formula	symmetry	system	functional	remark	P_min (q = -1, EF at VBM), lowest principal value of the elastic dipole tensor Pij (P > 0 for expansion) [eV]	intermediate principal component of the defect elastic dipole in charge state -1, Fermi energy at the valence-band maximum, positive for a defect that expands the host [eV]	largest principal value of the elastic dipole tensor in charge state -1 with the Fermi level at the VBM (positive for lattice expansion) [eV]
monoclinic HfO2	P21/c	Ni on Hf's site, in its lowest form at each charge	r2SCAN meta-GGA	the spin is unsure; the supercell may bias an open shell's anisotropy; not checked against measurements	-9.1	-1.3	0.8